DFT results

| Crystal | Space group | Theory | Volume [Å³/atom] |
|---|---|---|---|
| LaCuZn2Ge | Fmm2 | PBEsol | 18 |